DFT-HSE06 predicts that HfTa₂W₃C₆ (space group P4mm) (on the lattice of HfTa2Nb3C6) has a calculated band gap of 0.00 eV.
DFT-PBEsol gives Hf₂ZrGeO₈ (space group I4̄) a volume of 10.8 Å³ per atom.